Within r²SCAN, CaMg3Te4 [Pm-3m, No. 221] is found to have a longitudinal sound speed in the polycrystalline material of 4.359 km s⁻¹, a transverse wave speed cT in a polycrystalline solid of 2.579 km s⁻¹ and a Debye temperature from elastic constants of 279.9 K.
Within SevenNet-0 (machine-learned potential), ScPdNi4 [F-43m] is found to have a longitudinal sound speed in the polycrystalline material of 5.505 km s⁻¹, a transverse wave speed cT in a polycrystalline solid of 2.400 km s⁻¹ and a Debye temperature from elastic constants of 343.4 K.